Simulation summary

When RuI2 (space group P-3m1) is calculated with r2SCAN+rVV10, the E$_{form}$ is -0.1 eV atom⁻¹. When hexagonal boron monoselenide (space group P6$_3$/mmc) is calculated with HSE06+D3, the E$_{form}$ is -0.2 eV atom⁻¹. We ran r²SCAN on orthorhombic IrRh$_3$RuV (space group Amm2) and found that its E$_{form}$ is -0.3 eV atom⁻¹. We ran r²SCAN on Sr3HgHf2Zr2O12 (space group P1) and found that its E$_{form}$ is -3.3 eV atom⁻¹.